First-principles data

We ran r2SCAN+rVV10 on the band of the C-H stretch of CH3 bonded to N (one mode per cell) at the reacting site after the step Hf-O-H* + Hf(NMe2)4 → Hf-O-Hf(NMe2)3* + HNMe2 (earlier: HfCl4 binds at O-H and loses Cl as HCl, then H2O replaces the grafted group's Cl with OH, releasing HCl (three times)) on SiO2(101) (α-cristobalite, 4.9 single silanols/nm²) (1.6 nm² per periodic cell) (remark: the product may have lower forms) and found that its average length of the bonds undergoing the stretching vibration is 1.098 Å and its Cartesian interatomic force constant along the bond is 28.1 eV/Å².